DFT results

Task: estimate the TM result for VCrB2 in Amm2 (lattice parameters set to TiVB2 values).
Answer: average DOS within approximately ±0.2 eV of the Fermi level 0.623 states/eV per atom and average Fermi velocity 3.067 10⁵ m/s

Task: estimate the r²SCAN result for La9Co2Sn3 in P-3m1.
Answer: atomic volume 30.5 A^3/atom

Q: What does HSE give for Al in Im-3m?
A: The average DOS within approximately ±0.2 eV of the Fermi level is 0.355 states/eV per atom and the average Fermi velocity is 18.62 10⁵ m/s.

Task: estimate the SCAN result for Ba2CuO3 in Immm ((001)-plane biaxial strain: +3.6%).
Answer: average DOS within approximately ±0.2 eV of the Fermi level 0.115 states/eV per atom, elastic strain energy 18.46 meV/atom and average in-plane normal stress (+ tensile, − compressive) 4.748 GPa

Q: What does HSE12s give for AsIn2AlO6 in R3?
A: The computed E_gap is 3.41 eV.

Q: What does PBEsol+DMFT give for Ti2HfMoSe8 in Cm?
A: The largest screened d-shell local moment in the paramagnetic phase is 0.399 Bohr magnetons, the maximum equal-time d-shell moment is 1.824 Bohr magnetons and the effective mass enhancement is 1.207.

Task: estimate the r2SCAN-L result for Sc4GeSe3 in P2/c ((001)-plane biaxial strain: -3%).
Answer: average DOS within approximately ±0.4 eV of the Fermi level 0.431 states/eV per atom

Task: estimate the HSE06+D3 result for C14H4S12 in P-1 (pressurized to 2 GPa).
Answer: computed min. direct gap 1.814 eV

Task: estimate the GGA-PBEsol result for AgCuHgGeS4 in Ama2 (lattice parameters set to AgCuHgGeSe4 values) (remark: doubtful: a control may not isolate what it is meant to, or may not be quite as described).
Answer: average DOS within approximately ±0.4 eV of the Fermi level 0.424 states/eV per atom

Task: estimate the GGA-PBEsol result for Sn6S2PoTe3 in C2/m ([010] axis strained uniaxially by +0.75%).
Answer: atomic volume 28.9 A^3/atom

Q: What does PBEsol+DMFT give for Pd2C in I4/mcm?
A: The computed E_gap is 0.00 eV.

Q: What does GGA-PBEsol give for Co2RuNi2Al5 in P4mm ([001] axis strained uniaxially by -3%)?
A: The magnetization M is 0.02 μB per atom.

Q: What does r²SCAN give for HfTaSi3C5 in Cm?
A: The average DOS within approximately ±0.2 eV of the Fermi level is 0.174 states/eV per atom.

Q: What does r²SCAN give for Ta2Zn in Fmmm ([010] axis strained uniaxially by +2%)?
A: The maximum distance from Ta to its first-shell neighbors is 3.511 Å and the average lateral strain is -0.595 %.

Q: What does MACE-MPA-0 (machine-learned potential) give for CaMgCu2As2 in P-3m1?
A: The formation energy is -0.56 eV/atom.

Q: What does HSE give for Cs2TlScCl6 in P4/mmm?
A: The computed E_gap is 0.00 eV.